Simulation summary

rev-vdW-DF2 run on In-substitutional Se in freestanding ML InSe (remark: not checked against measurements) finished: formation energy when neutral (from solid Se and solid In) = 2.39 eV, formation energy when neutral (In-rich) = 3.28 eV, formation energy when neutral (Se-rich) = 1.50 eV